DFT results

Au-Ag-Al compound Au8Ag3Al2 in Cmmm, orthorhombic, (010) surface plane, 14.9 Å thin film by LDA (remark: doubtful: it includes the strain energy of another functional's geometry) -> specific surface energy 1.50 J m⁻²
Sc5SiTe5 in P-1, triclinic, Sc_Te (q = 0) center (site 1 of 3), 33-atom host supercell, chemical potentials taken from the elemental phases by AM05 (remark: doubtful: it includes the strain energy of another functional's geometry) -> defect formation enthalpy ΔHf 2.32 eV
cesium vanadium molybdenum oxide (CsVMo2O8), (10-10)-oriented slab, ~15 Å thick, outermost Mo replaced by Cr by r2SCAN -> magnetic moment 0.17 Bohr magnetons per atom
Ir-Pd-Ni compound Ir2PdNi in R-3m, rhombohedral by PBEsol -> V/N 13.3 Å³ per atom
CoPd4 in C2/m by HISS (remark: doubtful: the cells may be in different spin or electronic states, so their differences needn't come from the stated change) -> DOS within ~0.4 eV of EF 0.397 states/eV per atom
BaO6Br2 in C2/c, (010) surface, 8.1 Å film by r2SCAN+rVV10 -> specific surface energy 0.42 J m⁻²
FrCrN2 in Fd-3m, Mn substituting for Cr, 1 in 8 by rMS-RPBEl (remark: doubtful: it includes the strain energy of another functional's geometry) -> substitution energy 0.59 eV
Sc-Ti compound ScTi3 in Pmmn, orthorhombic, V_Ti (q = 0) center (site 1 of 2), 32 atoms per supercell by r2SCAN+D3(BJ)-ATM -> DOS within ~0.4 eV of EF 1.221 states/eV per atom
ordered Mo3Sb0.5As0.5 in Pm-3, cubic by WC (remark: doubtful: it includes the strain energy of another functional's geometry) -> excess enthalpy over a mechanical mixture of Pm-3n Mo3As and Pm-3n Mo3Sb 22.49 meV/atom
Cr-Ni compound CrNi3 in P4/mmm, tetragonal by PBEsol -> unit-cell edge length a 2.430 Å, unit-cell edge length c 7.099 Å
cesium rubidium calcium chloride (CsRbCaCl4), (100)-oriented slab, ~8 Å thick, outermost Ca replaced by Ba by TASK (remark: doubtful) -> calculated band gap Eg 6.42 eV
Mg-V-Co compound MgVCo2 in P4/mmm, tetragonal by PBEsol+DMFT -> long-time d-shell moment in the paramagnet (maximum over sites) 0.394 μB, maximum equal-time d-shell moment 1.863 μB
Ti2GaC MAX phase in P63/mmc, Li substituting for Ga, 1 in 8 by r2SCAN -> substitution energy 2.01 eV
Bi2S3O12 in C2/c, monoclinic, Zn_Bi center, 1 out of 4 by r2SCAN -> net magnetic moment of the simulation cell (spin only) 1 μB, maximum local spin moment 0.334 μB
hafnium aluminum nitride (Hf3AlN) in Cmcm, orthorhombic, Ca_Hf center (14-fold site), doped with 5.56% calcium by r2SCAN -> DOS within ~0.4 eV of EF 0.468 states/eV per atom
uranium bismuth oxide (UBi2O6) in P-3m1, trigonal, (11-20) surface plane, 7.8 Å thin film by HISS -> calculated direct gap Eg,dir 3.424 eV
ZnV2O4 in I41/amd, Mn substituting for V, 1 in 8 by optB86b-vdW -> DOS within ~0.4 eV of EF 0.590 states/eV per atom, near-EF spin polarization 4.77 %, net magnetic moment of the simulation cell (spin only) 2.359 μB, maximum local spin moment 3.647 μB
silver copper gallium sulfide (AgCu2GaS4) in Pmn21, orthorhombic, V_Cu (q = 0) center, 32 atoms per supercell by PBEsol -> DOS within ~0.4 eV of EF 0.689 states/eV per atom
SnHgAg2Se2Te2 in Fmm2, orthorhombic, In_Sn center, 1 out of 4 by PBEsol -> DOS within ~0.4 eV of EF 0.250 states/eV per atom
Pt-Ag compound Pt4Ag in I4/m, tetragonal, (110) surface plane, 13.3 Å thin film by r2SCAN+rVV10 -> DOS within ~0.2 eV of EF 1.277 states/eV per atom
hafnium indium nitride (Hf6In2N) in P-3m1, trigonal, (0001) surface plane, 20.4 Å thin film by PBEsol -> calculated band gap Eg 0.00 eV
calcium gallium nitride (Ca3GaN) in Pm-3m, cubic, P_N center, 1 out of 7 by SevenNet-l3i5 (machine-learned potential) -> substitution energy 0.40 eV
Ge4Si3C3 in Cm, monoclinic, V_Ge (q = 0) center (next to 1 C), 30 atoms per supercell by r2SCAN (remark: doubtful: the cell's symmetry or starting geometry may have kept it from a lower structure) -> average outward displacement of the defect's nearest neighbors 0.262 Å, largest displacement of a host atom 0.486 Å
In7As2Sb5 in P1, S substituting for As (site 2 of 2), 1 in 4 by vdW-DF2 (remark: doubtful) -> substitution energy -0.67 eV
Cd2Ba4AsP3 in Cm, monoclinic by PBEsol -> electron effective mass 0.46 mₑ
silver gallium sulfide (AgGaS2) in Pmn21, orthorhombic, (100) surface plane, 7.8 Å thin film by HSE06 -> specific surface energy 0.18 J m⁻²
NiMn3Ba4As4N2 in P1, triclinic by MACE-MPA-0 (machine-learned potential) -> ΔHf -0.73 eV atom⁻¹
indium gallium aluminum nitride (In2Ga3Al3N8) in Cm, monoclinic, Al_Ga (q = 0) center (site 2 of 3), 32-atom host supercell, chemical potentials taken from the elemental phases by LDA (remark: doubtful: it includes the strain energy of another functional's geometry) -> defect formation enthalpy ΔHf -1.78 eV
Hf3TaNb3C7 in Cm, neutral Nb vacancy (site 3 of 3), 42-atom cell, from the pure elements by r2SCAN+D3(BJ)+SOC (remark: doubtful: it includes the strain energy of another functional's geometry) -> defect formation enthalpy ΔHf 7.55 eV
vanadium carbide (V3C) in Pnma, orthorhombic, (010) surface plane, 16.4 Å thin film by HISS -> work function Φ 3.90 eV
Y5BSe4 in I4/m, tetragonal by optB88-vdW -> DOS within ~0.4 eV of EF 0.346 states/eV per atom
manganese nitride (MnN) in I4/m, tetragonal, (110) surface plane, 15.8 Å thin film by HSE12 (remark: doubtful) -> EA 5.65 eV